1. MoSeTe [C2/m, no. 12]: DFT (LDA) calculated band gap 0.71 eV
2. Pb3Cd2Se5 [C2/m], (010) surface, 12.0 Å film: DFT (r2SCAN) surface energy 0.20 J/m2